{"compound": "triclinic MgLiCuGeSTe3", "space_group": "#1", "method": "HSE06 hybrid DFT", "formation energy [eV/atom]": -0.63}
{"compound": "Mg2Lu3In", "space_group": "Cmmm", "method": "MACE-MPA-0 (machine-learned potential)", "K_0 [GPa]": 51}